DFT results

Q: What does r2SCAN meta-GGA give for cubic BiSr3Br3 [Pm-3m, no. 221]?
A: The directional harmonic mean hole mass ⟨1/m_h*⟩⁻¹ is 0.336 mₑ.